Computed values

DLPNO-CCSD(T)/CBS//B3LYP-D4 plus ωB97M-V/SMD solvation run on cleavage of the Si–Si bond in the Si cluster model Si(SiH3)2F-SiH3 by aqueous HF2⁻, 3 additional explicit water molecules, 1 M etchant, associative mechanism (remark: this method missed its lab check; B3LYP-D4 and ωB97M-V disagree, so the saddle may be misplaced) finished: activation free energy at 25 °C (largest rise from the reactants or any earlier minimum) = 91.2 kJ mol⁻¹, lg(k/s⁻¹) per bond from Eyring theory at 25 °C and c(etchant) = 1 mol/L = -3.2
LAK on r2SCAN geometries run on InGaZnO4 in a low-density amorphous state at 5.24 g/cm³, Ga atom (bonded to 4 O; 3.12 Å from the defect) at interstitial H (charge -1; as H on metal; nearest metals Ga at 1.6 Å, In at 2.0 Å, Ga at 2.9 Å, Ga at 3.1 Å and Ga at 3.1 Å) (remark: such values missed their lab check; a learned potential made the glass; usually not the lowest form at this charge) finished: C_Q(⁷¹Ga) = -11.5 MHz